Simulation summary

According to PBEsol ΔSCF on r2SCAN+rVV10 geometries, a surface Al atom (bonded to 5 O, and to O of the adsorbate; 1.8 Å below the adsorbate-free surface's top heavy atom) beside intact adsorbed Hf(OMe)4 on a-Al2O3 (7.2 OH/nm²) (surface coverage 0.90 nm⁻²) (remark: its lab check passed, but had no case like this; one small patch, and a learned potential made the glass; the surface is metastable, as it has a lower form; partly dissociated, with a bond stretched by over 18%; a bond of the surface opens) has a binding energy offset of the aluminum 2p3/2 photoemission peak from the substrate's own peak of 0.49 eV.